Compound	System	Method	Remark	Overall barrier height with desorption, max(Ej − Ei) for state j after state i [eV]
Si(100)-(2×1) surface with every surface dimer terminated by one F per atom	etch step (*Si)2(*SiF)SiF → the surface without it + SiF2(g) (SiF2 leaving, with its neighbour's F), in-plane supercell area: 1.18 nm2	RPBE//r2SCAN+rVV10	r2SCAN+rVV10 missed its lab check on barriers; for the first to leave a perfect terrace; other bonds change too; the products lie above the transition state; the saddle covers only part of the step	3.72